Simulation summary

Formula	Case	Functional	Remark	Result
hydrogen interstitial (H_i) in a-In-Si-Zn-O with In:Si:Zn = 3:1:2	avg. over sites	r2SCAN meta-GGA	a learned potential made the glass; not checked against measurements; in r2SCAN it would probably ionise first at some sites	Ea,min of a single metal-to-metal H hop, q = -1 0.87 eV
hydrogen interstitial (H_i) in a-Al-Sn-Zn-O with Al:Sn:Zn = 1:2:4	avg. over sites	HSE06 (relaxed in HSE06)	a learned potential made the glass; not checked against measurements; a larger cell would probably lower r2SCAN's barrier at some sites	lowest single-hop barrier from metal-bound H to hydroxyl, charge state -1 0.93 eV
interstitial O in amorphous Ga-Zn oxide (Ga:Zn = 5:1)	mean over sites	HSE06 hybrid DFT	a learned potential made the glass; not checked against measurements; it may sooner change its charge at most sites; a lower hop is often missed	lowest single-hop barrier (charge 0, the O-O bond passes to another pair of O) 1.40 eV
O-site vacancy in amorphous quaternary In–Sn–Zn–O, In:Sn:Zn = 1:1:1	average of 3 sites, O surrounded by 2 Sn + 1 Zn	HSE06 hybrid DFT	a learned potential made the glass; not checked against measurements	lowest vacancy hopping barrier for a single hop in the +2 charge state 0.80 eV
hydrogen interstitial (H_i) in a-In-Sn-Zn-O with In:Sn:Zn = 4:1:1	avg. over sites	HISS	a learned potential made the glass; not checked against measurements	lowest barrier for a single proton hop to another O in the +1 charge state 0.64 eV
a-InGaZnO (In:Ga:Zn = 4:2:3) with one O atom replaced by Cl	avg. over sites	HSE06 (relaxed in HSE06)	a learned potential made the glass; not checked against measurements; a lower hop is often missed; one hop doesn't show how mobile it is	minimum single-hop activation energy for Cl migration, q = +1 1.55 eV
an interstitial N2 molecule in amorphous Ga-Zn oxide (Ga:Zn = 2:1)	mean over sites beside voids	HSE06 hybrid DFT	a learned potential made the glass; not checked against measurements; a lower hop is often missed; one hop doesn't show how mobile it is	minimum energy barrier for one N2 hop to another site at charge 0 1.41 eV
substitutional Cl on the O site in amorphous In-Zn-O (In:Zn = 1:2)	avg. over sites	HSE06 (relaxed in HSE06)	a learned potential made the glass; not checked against measurements; a lower hop is often missed; one hop doesn't show how mobile it is	minimum single-hop activation energy for Cl migration, q = +1 1.93 eV
a-InGaZnO (In:Ga:Zn = 3:1:1) with one O atom replaced by Cl	avg. over sites	DD-PBE0	a learned potential made the glass; not checked against measurements; a lower hop is often missed; one hop doesn't show how mobile it is	minimum single-hop activation energy for Cl migration, q = +1 1.76 eV
oxygen interstitial (O_i) in a-In-Ga-Zn-O with In:Ga:Zn = 1:2:1	avg. over sites	HSE06 (relaxed in HSE06)	a learned potential made the glass; not checked against measurements; it may sooner change its charge at some sites; a lower hop is often missed	lowest single-hop barrier (charge -2, the spare oxide ion moves on) 0.91 eV
fluorine interstitial (F_i) in a-In-Ga-Zn-O with In:Ga:Zn = 3:2:1	avg. over sites	HISS	a learned potential made the glass; not checked against measurements; a lower hop is often missed; one hop doesn't show how mobile it is	minimum single-hop activation energy for F migration, q = -1 1.04 eV
interstitial F in amorphous In-Ga-Zn oxide (In:Ga:Zn = 1:1:2)	mean over sites	HSE06 (relaxed in HSE06)	a learned potential made the glass; not checked against measurements; a lower hop is often missed; one hop doesn't show how mobile it is	minimum single-hop activation energy for F migration, q = -1 1.10 eV
oxygen vacancy in amorphous mixed In–Ga oxide, metal ratio In:Ga = 1:2	average of 12 sites, O surrounded by 1 In + 2 Ga	HSE06 hybrid DFT	a learned potential made the glass; not checked against measurements	lowest vacancy hopping barrier for a single hop in the +2 charge state 0.90 eV
H interstitial in amorphous In-Sn-O (In:Sn = 9:1)	avg. over sites	HSE06 hybrid DFT	a learned potential made the glass; not checked against measurements; in r2SCAN it would probably ionise first at some sites; a larger cell would probably lower r2SCAN's barrier at some sites	Ea,min of a single metal-to-metal H hop, q = -1 0.75 eV